DFT results

1. theta-TaN (P-6m2): rev-vdW-DF2 density of states within about 0.4 eV of the Fermi energy 0.053 states/eV per atom
2. KTiF2Cl2 (#123), neutral K self-interstitial, 24-atom cell: HSE06 hybrid DFT density of states within about 0.4 eV of the Fermi energy 0.139 states/eV per atom, spin polarization near E_F 99.99 %, total magnetization of the cell 5 Bohr magnetons, largest atomic spin magnetic moment 0.938 Bohr magnetons
3. NbO (#221), P replacing O, 8.33% P: GGA-PBEsol density of states within about 0.4 eV of the Fermi energy 0.390 states/eV per atom
4. LaAuAs (#194), Sn replacing As, 1 in 8: r2SCAN meta-GGA density of states within about 0.4 eV of the Fermi energy 0.629 states/eV per atom
5. Sn3Si5 (P3m1), neutral Sn vacancy (next to 1 Si and 3 Sn), 32-atom cell: r2SCAN meta-GGA density of states within about 0.4 eV of the Fermi energy 0.228 states/eV per atom
6. Ba4Ir2AlGa (#6): BLYP density of states within about 0.4 eV of the Fermi energy 0.841 states/eV per atom
7. GeSi2C2Sn (#25): GGA-PBEsol density of states within about 0.4 eV of the Fermi energy 0.168 states/eV per atom
8. CoSn2 (#140): rSCAN density of states within about 0.4 eV of the Fermi energy 0.510 states/eV per atom
9. Mg3AuZn8 (#8): HSE06 hybrid DFT density of states within about 0.4 eV of the Fermi energy 0.198 states/eV per atom
10. Sc2CoGa (#123), Al replacing Co, 1 in 8: r2SCAN+rVV10 density of states within about 0.4 eV of the Fermi energy 0.418 states/eV per atom, spin polarization near E_F 20.29 %, total magnetization of the cell 5.962 Bohr magnetons, largest atomic spin magnetic moment 1.562 Bohr magnetons
11. Fe2Co7Si3 (#71): r2SCAN meta-GGA density of states within about 0.4 eV of the Fermi energy 0.288 states/eV per atom, spin polarization near E_F 15.34 %, Hill shear modulus 118.0 GPa, modulus of elasticity (Hill average) 303.6 GPa, largest atomic spin magnetic moment 3.023 Bohr magnetons, mixing enthalpy with respect to Fm-3m Fe3Si and Fm-3m Co3Si -136.7 meV/atom
12. hexagonal ZrO: TASK density of states within about 0.4 eV of the Fermi energy 0.034 states/eV per atom
13. Zr2TaSiC4 (#156), Ga replacing Si, 1 in 4: GGA-PBEsol density of states within about 0.4 eV of the Fermi energy 0.291 states/eV per atom
14. ordered Hf0.5Ti1.5C (#164), neutral C vacancy (next to 6 Ti), 36-atom cell: r2SCAN meta-GGA density of states within about 0.4 eV of the Fermi energy 0.782 states/eV per atom
15. L12 NbRu3, Zn replacing Nb, 1 in 8: DFT-LDA density of states within about 0.4 eV of the Fermi energy 1.136 states/eV per atom
16. Ca2IrRh3 (#166), neutral Rh vacancy, 24-atom cell: r2SCAN-L (remark: doubtful: the average over energy may be far from the value at the Fermi level itself, and can even change the other way) density of states within about 0.4 eV of the Fermi energy 0.934 states/eV per atom
17. TiCoNi6 (P4/mmm), Mn substituting for Ni (site 2 of 2), 1 in 24: r2SCAN meta-GGA density of states within about 0.4 eV of the Fermi energy 0.740 states/eV per atom, spin polarization near E_F -64.35 %, total magnetization of the cell 19.66 Bohr magnetons, largest atomic spin magnetic moment 3.441 Bohr magnetons
18. TaMo3Si2Ge6 (#6), neutral Ta on the Mo site (next to 5 Ge and 4 Si), 24-atom cell: HISS density of states within about 0.4 eV of the Fermi energy 0.203 states/eV per atom
19. Y4ZnSe3 (#139), Cl replacing Se (site 1 of 2), 1 in 12: HSE06 hybrid DFT density of states within about 0.4 eV of the Fermi energy 0.341 states/eV per atom
20. Sc3Cu (#71), neutral Sc self-interstitial, 36-atom cell: GGA-PBEsol density of states within about 0.4 eV of the Fermi energy 1.245 states/eV per atom
21. Ti6CoGa2 (#189), neutral H interstitial, 27-atom cell: GGA-PBEsol density of states within about 0.4 eV of the Fermi energy 1.105 states/eV per atom
22. Rh2PdSn (#139), neutral Pd vacancy, 32-atom cell: vdW-DF-cx density of states within about 0.4 eV of the Fermi energy 1.088 states/eV per atom
23. NbSn4S6Se4 (P3m1), Br substituting for S (site 2 of 6), 1 in 24: optB88-vdW density of states within about 0.4 eV of the Fermi energy 0.247 states/eV per atom
24. TiNbCo6 (Fm-3m), neutral H interstitial, 32-atom cell: DFT-LDA density of states within about 0.4 eV of the Fermi energy 1.234 states/eV per atom
25. Hf4SnC2Se (#187), Cl replacing Se, 1 in 4: r2SCAN+SOC density of states within about 0.4 eV of the Fermi energy 0.289 states/eV per atom
26. CoPd12In3 (#123), neutral Pd vacancy (site 3 of 5), 32-atom cell: r2SCAN meta-GGA density of states within about 0.4 eV of the Fermi energy 0.726 states/eV per atom, spin polarization near E_F -12.38 %, total magnetization of the cell 6.308 Bohr magnetons, largest atomic spin magnetic moment 2.247 Bohr magnetons
27. Co3Ni4Al7 (P4mm): GGA-PBEsol density of states within about 0.4 eV of the Fermi energy 0.500 states/eV per atom
28. CaAuZn2Ge (I4mm), neutral Ge-on-Au antisite, 25-atom cell: MGGAC density of states within about 0.4 eV of the Fermi energy 0.276 states/eV per atom
29. ScRuRh2B (P4/mmm), neutral Ru vacancy, 30-atom cell: HSE06 hybrid DFT density of states within about 0.4 eV of the Fermi energy 0.406 states/eV per atom
30. Sn2Si4CGe5 (R3), Sb substituting for Sn (next to 4 Ge), 25% Sb: GGA-PBEsol density of states within about 0.4 eV of the Fermi energy 0.260 states/eV per atom
31. Zr2NbSi2 (P4/mbm), neutral Zr vacancy, 30-atom cell: r2SCAN meta-GGA density of states within about 0.4 eV of the Fermi energy 0.523 states/eV per atom
32. HfTaTi2Se8 (#8): HSE06+D3(BJ) density of states within about 0.4 eV of the Fermi energy 0.290 states/eV per atom